Calculated properties

compound & system & functional & remark & initial-state contribution to the O 1s binding energy shift from the average over O atoms in the defect-free film [eV] & initial-state O 1s core-level binding energy shift relative to the same atom in the defect-free structure [eV] \\
\hline
In-Ga-O in the amorphous phase (In:Ga at. ratio 1:1) & O atom (neighbours Ga at 1.87 Å (which has 4 O), Ga at 1.99 Å (5 O), In at 2.06 Å (4 O); 3.91 Å from the defect) at an O vacancy (charge 0; the missing O was bonded to 3 Ga; nearest metals Ga at 1.4 Å, Ga at 1.9 Å, Ga at 2.3 Å, In at 3.4 Å and Ga at 3.7 Å) & r²SCAN & not checked against measurements; a learned potential made the glass; with the core hole its sign may differ & -0.36 & -0.68 \\
In-Zn-O in the amorphous phase (In:Zn at. ratio 2:1) & O atom (bonded to 3 In; 2.74 Å from the defect) at interstitial H (charge -1; as H on metal; nearest metals Zn at 1.6 Å, Zn at 1.8 Å, Zn at 2.9 Å, In at 2.9 Å and In at 3.1 Å) & r²SCAN & not checked against measurements; a learned potential made the glass; usually not the lowest form at this charge; without the cell's charged background, about 0.2 eV higher per unit of positive charge; with the core hole its sign may differ & -0.35 & 0.04 \\
amorphous InGaZnO4 of low density (5.24 g/cm³) & O atom (bonded to 2 Ga and 1 Zn; 3.85 Å from the defect) at interstitial H (charge +1; as a hydroxyl; nearest metals Ga at 2.4 Å, In at 2.6 Å, Zn at 2.7 Å, Ga at 2.9 Å and Zn at 3.4 Å) & r²SCAN & not checked against measurements; a learned potential made the glass; without the cell's charged background, about 0.2 eV higher per unit of positive charge; with the core hole its sign may differ & -0.06 & 0.01 \\
In-Ga-O in the amorphous phase (In:Ga at. ratio 2:1) & O atom (bonded to 2 In and 2 Ga; 3.04 Å from the defect) at interstitial H (charge +1; as a hydroxyl; nearest metals In at 2.4 Å, In at 2.4 Å, In at 2.7 Å, Ga at 2.7 Å and Ga at 2.9 Å) & r²SCAN & not checked against measurements; a learned potential made the glass; without the cell's charged background, about 0.2 eV higher per unit of positive charge; with the core hole its sign may differ & 0.25 & -0.01 \\